Calculated properties

Q: What does DFT (r2SCAN) give for the (102) NbAg surface (No. 129)?
A: The surface energy is 1.6 J/m2.

Q: What does r2SCAN+rVV10 give for the (010) Zn2BeS3 surface (No. 9)?
A: The surface energy is 0.7 J/m2.

Task: estimate the DFT (r2SCAN) result for the (0001) PdTi8As4Te8 surface (No. 160).
Answer: surface energy 0.0 J/m2

Q: What does DFT (r2SCAN) give for the (001) ScFeGe2 surface (No. 55)?
A: The surface energy is 1.3 J/m2.

Q: What does DFT (r2SCAN) give for the (012) Ca18Mg5PtO24 surface (No. 2)?
A: The surface energy is 0.8 J/m2.

Q: What does DFT (r2SCAN) give for the (150) surface of Hf2ZrAlN (Cmcm)?
A: The surface energy is 2.1 J/m2.

Task: estimate the DFT (r2SCAN) result for the (107) surface of V3WRe5Al (I4/mmm).
Answer: surface energy 3.6 J/m2

Task: estimate the DFT (r2SCAN) result for the (100) FeRhAl2 surface (No. 139).
Answer: surface energy 2.0 J/m2

Task: estimate the DFT (r2SCAN) result for the (11-2) KAgZnSiO4 surface (No. 7).
Answer: surface energy 0.8 J/m2

Q: What does DFT (r2SCAN) give for the (210) Zr2Co5AlB2 surface (No. 127)?
A: The surface energy is 2.7 J/m2.

Q: What does r2SCAN+rVV10 give for the (010) Cs3BAs2 surface (No. 15)?
A: The surface energy is 0.3 J/m2.

Q: What does r2SCAN+rVV10 give for the (001) Cs2ZnSe2 surface (No. 139)?
A: The surface energy is 0.1 J/m2.

Task: estimate the DFT (r2SCAN) result for the (0001) KGa9Sn2O16 surface (No. 166) (remark: may be polar).
Answer: surface energy 0.5 J/m2

Q: What does DFT (r2SCAN) give for the (001) surface of LiGeIrO4 (P4122)?
A: The surface energy is 1.3 J/m2.

Q: What does DFT (r2SCAN) give for the (102) ordered ZnSn0.5Si0.5P2 surface (No. 82)?
A: The surface energy is 0.9 J/m2.

Q: What does r2SCAN+U+rVV10 give for the (10-11) AgCoO2 surface (No. 194) (non-spin-polarized) (remark: may be polar)?
A: The surface energy is 1.8 J/m2.

Q: What does DFT (r2SCAN) give for the (100) HfZrC surface (No. 216)?
A: The surface energy is 1.9 J/m2.

Q: What does DFT (r2SCAN) give for the (02-21) Ti6TaRu7 surface (No. 148)?
A: The surface energy is 3.0 J/m2.

Task: estimate the DFT (r2SCAN) result for the (10-11) surface of Au2In3 (P63/mmc).
Answer: surface energy 0.8 J/m2

Task: estimate the r2SCAN+rVV10 result for the (111) GdSb8(BF3)2(BF4)5F38 surface (No. 8) (remark: perhaps lowered by a distortion).
Answer: surface energy 0.2 J/m2

Q: What does DFT (PBEsol) give for the (11-20) BeHfN2 surface (No. 156)?
A: The surface energy is 1.6 J/m2.

Task: estimate the DFT (r2SCAN) result for the (103) Sc2ZrGe3 surface (No. 63).
Answer: surface energy 1.2 J/m2

Q: What does DFT (r2SCAN) give for the (071) surface of Ti3Mo2Tc2 (Cmcm)?
A: The surface energy is 2.8 J/m2.

Task: estimate the DFT (r2SCAN) result for the (100) ZrPtAu surface (No. 115).
Answer: surface energy 1.5 J/m2

Task: estimate the DFT (r2SCAN) result for the (21-1) KSH surface (No. 11).
Answer: surface energy 0.2 J/m2

Task: estimate the DFT (r2SCAN) result for the (01-18) surface of Zn8TlAl7As8S8 (R3m).
Answer: surface energy 0.6 J/m2

Task: estimate the r2SCAN+rVV10 result for the (110) surface of Rb2CeS3 (C2/m).
Answer: surface energy 0.5 J/m2

Q: What does DFT (r2SCAN) give for the (0001) facet of tuite (Ca3(PO4)2)?
A: The surface energy is 0.8 J/m2.

Q: What does DFT (r2SCAN) give for the (311) Y2CdS4 thiospinel surface?
A: The surface energy is 0.7 J/m2.

Task: estimate the DFT (r2SCAN) result for the (10-1) surface of Pb2TiOF6 (P1).
Answer: surface energy 0.3 J/m2

Task: estimate the DFT (r2SCAN) result for the (100) ordered Cd0.75Zn0.25Te surface (No. 215).
Answer: surface energy 0.4 J/m2

Q: What does r2SCAN+rVV10 give for the (001) CsIr4Al3Sb surface (No. 129)?
A: The surface energy is 0.1 J/m2.